## [Au(C3H4N2)(OH)] dissolved in water, linear, singlet, ligand bound by 1 ring N, protonated at ring N; ligand, in any protonation state: imidazole
B3LYP-D4/C-PCM with 12 explicit outer waters results
mean bond length from Au to the ligand's ring N: 2.022 Å
mean bond length from Au to hydroxide: 2.025 Å
number of hydrogen bonds donated to the outer waters: 1
number of hydrogen bonds accepted from the outer waters: 2